DFT results

At the MACE-MPA-0 (machine-learned potential) level, TaSbO5 (I4mm) shows a volume per atom of 19.0 Å³/atom. At the HSE level, Ba3SnTi2O9 (P4/mmm) (at 15 GPa) shows a calculated band-gap energy of 3.39 eV.